DFT results

Q: What does HSE06+D3(BJ)//r2SCAN+rVV10 give for Au_6 cluster on the clean α-Al$_{2}$O$_{3}$(0001) surface (lowest total energy among the structures sampled, no cluster-surface reaction) (remark: the same calculation in r2SCAN+rVV10 missed its lab check; the flat form isn't level)?
A: The cluster binding energy per atom vs. separated adatoms on the surface (positive = bound) is 1.54 eV, the E$_{b}$/n relative to isolated gas-phase atoms (positive = bound) is 2.50 eV and the splitting energy into 4-atom + 2-atom adsorbed clusters is 1.38 eV.